Simulation summary

Q: What does GGA-PBE give for a (0 0 1) slab of rocksalt lanthanum phosphide (Fm3̄m, #225) (12.1 Å film) (remark: doubtful)?
A: The electronic density of states near the Fermi level (within about 0.2 eV) is 0.045 states/eV per atom.

Task: estimate the GGA-PBEsol result for the (110) surface of L10 PdNi (P4/mmm) (5.6 Å film).
Answer: electronic density of states near the Fermi level (within about 0.2 eV) 1.693 states/eV per atom, spin polarisation near the Fermi level -70.38 % and highest spin moment of any atom 0.906 μ_B